Calculations on the (10-10) facet of titanium iron phosphide (TiFeP) (P-62m) (15.3 Å slab) with DFT (PBEsol) yield a mean density of states in a window of roughly ±0.2 eV centred on EF of 0.789 states/eV per atom, a spin polarization P close to the Fermi level of -5.67 % and a largest single-site spin moment (m_max) of 2.012 Bohr magnetons. With r2SCAN meta-GGA, we obtain for the (100) facet of Co-Ni compound Co3Ni8 (C2/m) (3.8 Å slab) a mean density of states in a window of roughly ±0.2 eV centred on EF of 1.106 states/eV per atom, a spin polarization P close to the Fermi level of -77.31 % and a largest single-site spin moment (m_max) of 2.125 Bohr magnetons. Calculations on the (0001) facet of Cu-In compound Cu3In2 (P-3m1) (16.1 Å slab) with DFT (PBEsol) yield a mean density of states in a window of roughly ±0.2 eV centred on EF of 0.352 states/eV per atom. With vdW-DF, we obtain for the (110) facet of Mg-Sc-Zn compound Mg2ScZn (P4mm) (13.3 Å slab) a mean density of states in a window of roughly ±0.2 eV centred on EF of 0.806 states/eV per atom. With DFT-LDA, we obtain for the (110) facet of W-Pt-Cu compound WPt2Cu (P4/mmm) (3.9 Å slab) a mean density of states in a window of roughly ±0.2 eV centred on EF of 0.865 states/eV per atom. Calculations on the (010) facet of strontium hafnium bismuth oxide (Sr2HfBiO6) (P21/c) (8.9 Å slab) with HSE06 hybrid DFT (remark: doubtful: a missing or small moment may come from starting with too little spin, or none) yield a mean density of states in a window of roughly ±0.2 eV centred on EF of 0.183 states/eV per atom. Calculations on the (110) facet of ordered Ba0.8Sr0.2Au (P4/mmm) (11.0 Å slab) with DFT (PBEsol) yield a mean density of states in a window of roughly ±0.2 eV centred on EF of 0.861 states/eV per atom. Calculations on a slab cut parallel to the (110) plane of Au-Cu-Zn compound AuCu2Zn (~9 Å thick ({101} of the parent tetragonal lattice)) with r2SCAN meta-GGA (remark: doubtful) yield a mean density of states in a window of roughly ±0.2 eV centred on EF of 0.299 states/eV per atom. Calculations on the (110) surface of CaLa5 (P4/mmm) (5.1 Å film) with DFT (PBEsol) yield a mean density of states in a window of roughly ±0.2 eV centred on EF of 1.809 states/eV per atom. Calculations on the (11-20) surface of SrMgAg2Zn2 (P-3m1) (4.5 Å film) with r2SCAN meta-GGA (remark: doubtful) yield a mean density of states in a window of roughly ±0.2 eV centred on EF of 0.588 states/eV per atom. With TM, we obtain for the (101) facet of Pd-Ag-Cu compound Pd2AgCu3 (P4/mmm) (8.5 Å slab) a mean density of states in a window of roughly ±0.2 eV centred on EF of 0.361 states/eV per atom. With HSE06 hybrid DFT, we obtain for the (101) facet of Ga-Sn compound Ga6Sn (P4/nbm) (9.4 Å slab) (remark: doubtful) a mean density of states in a window of roughly ±0.2 eV centred on EF of 0.349 states/eV per atom. Calculations on the (010) surface of Mg4La2PtPd (Amm2) (4.3 Å film) with HSE06 hybrid DFT (remark: doubtful) yield a mean density of states in a window of roughly ±0.2 eV centred on EF of 0.468 states/eV per atom. With BLYP, we obtain for the Nb-Pd compound NbPd2 (Immm) a mean density of states in a window of roughly ±0.2 eV centred on EF of 0.609 states/eV per atom and a mean magnitude of the group velocity on the Fermi surface of 5.436 10⁵ m/s. With HISS, we obtain for the (111) facet of magnesium scandium nitride (Mg2Sc6N) (Fm-3m) (5.2 Å slab) a mean density of states in a window of roughly ±0.2 eV centred on EF of 0.818 states/eV per atom. Calculations on the (001) facet of La-Pd-Au compound La2Pd2Au3 (C2/m) (20.1 Å slab) with r²SCAN+SOC yield a mean density of states in a window of roughly ±0.2 eV centred on EF of 0.440 states/eV per atom. Calculations on the (100) facet of V-W-Cr compound V5W2Cr (I4/mmm) (8.5 Å slab) with HSE06 hybrid DFT yield a mean density of states in a window of roughly ±0.2 eV centred on EF of 0.843 states/eV per atom. Calculations on the (001) facet of Ti-Rh compound Ti3Rh (Cmcm) (17.5 Å slab) with r²SCAN+SOC yield a mean density of states in a window of roughly ±0.2 eV centred on EF of 0.990 states/eV per atom. Calculations on hafnium telluride (Hf2Te3) (P21/m) with DFT (PBEsol) (remark: doubtful) yield a mean density of states in a window of roughly ±0.2 eV centred on EF of 0.489 states/eV per atom. With optPBE-vdW, we obtain for the (010) facet of Ca-Zn-In compound Ca2Zn3In (Cm) (4.5 Å slab) a mean density of states in a window of roughly ±0.2 eV centred on EF of 0.738 states/eV per atom. Calculations on a slab cut parallel to the (010) plane of Ir-Co compound IrCo (t_film ≈ 8 Å, surface ∥ parent {0001}_hex, Pt replacing the outermost Co) with WC yield a mean density of states in a window of roughly ±0.2 eV centred on EF of 1.285 states/eV per atom, a spin polarization P close to the Fermi level of -3.14 % and a largest single-site spin moment (m_max) of 1.217 Bohr magnetons. With MS-PBEl, we obtain for niobium titanium selenide (Nb2TiSe6) (C2/m) a mean density of states in a window of roughly ±0.2 eV centred on EF of 0.554 states/eV per atom. Calculations on the (11-20) facet of Fe-Co-Ni compound Fe2CoNi (R3m) (7.4 Å slab) with r2SCAN meta-GGA (remark: doubtful: the cells may differ in a second way, such as a distortion that only some of them made, so their differences needn't come from the stated change) yield a mean density of states in a window of roughly ±0.2 eV centred on EF of 0.757 states/eV per atom and a spin polarization P close to the Fermi level of -55.69 %. With optB88-vdW, we obtain for an ultrathin sheet of WNbS2Se2 (C2/m) (2-layer-thick film) a mean density of states in a window of roughly ±0.2 eV centred on EF of 0.537 states/eV per atom. Calculations on La3B2N4 (Immm) with HSEsol+SOC yield a mean density of states in a window of roughly ±0.2 eV centred on EF of 0.097 states/eV per atom. With r2SCAN meta-GGA, we obtain for an ultrathin sheet of niobium selenide (Nb3Se2) (I4/mmm) (3-layer-thick film) a mean density of states in a window of roughly ±0.2 eV centred on EF of 0.363 states/eV per atom. With r²SCAN+rVV10, we obtain for the (110) surface of Ni3Bi2Te2 (C2/m) (11.3 Å film) a mean density of states in a window of roughly ±0.2 eV centred on EF of 0.504 states/eV per atom. Calculations on the (110) facet of Fe-Pt-Pd compound Fe5Pt4Pd (P2/m) (9.2 Å slab) with HSE06 hybrid DFT yield a mean density of states in a window of roughly ±0.2 eV centred on EF of 0.285 states/eV per atom, a spin polarization P close to the Fermi level of -28.72 % and a largest single-site spin moment (m_max) of 3.535 Bohr magnetons. Calculations on the (100) facet of Co-Pt-Pd-Ni compound CoPtPdNi (I-4m2) (7.5 Å slab) with DFT (PBEsol) yield a mean density of states in a window of roughly ±0.2 eV centred on EF of 1.482 states/eV per atom, a spin polarization P close to the Fermi level of -65.88 % and a largest single-site spin moment (m_max) of 2.097 Bohr magnetons. Calculations on dysprosium aluminum silicide (DyAl2Si2) (P-3m1) with r2SCAN meta-GGA (remark: not the ground state) yield a mean density of states in a window of roughly ±0.2 eV centred on EF of 0.837 states/eV per atom, a spin polarization P close to the Fermi level of -79.27 % and a largest single-site spin moment (m_max) of 4.599 Bohr magnetons. Calculations on UPt2Sn (P63/mmc) with r²SCAN+SOC yield a mean density of states in a window of roughly ±0.2 eV centred on EF of 1.092 states/eV per atom, a largest single-site spin moment (m_max) of 1.594 Bohr magnetons and a maximum absolute site-resolved orbital moment m_orb of 1.312 Bohr magnetons. With HSE06 hybrid DFT, we obtain for a slab cut parallel to the (110) plane of ordered Zr0.5Ti0.5Pd (roughly 13 angstroms thick, using the ordered phase's crystallographic axes, outermost palladium atoms replaced by nickel) a mean density of states in a window of roughly ±0.2 eV centred on EF of 0.634 states/eV per atom.